Simulation summary

Ga2FeSeS3 (P1) | r2SCAN meta-GGA | electron band mass: 3.10 m₀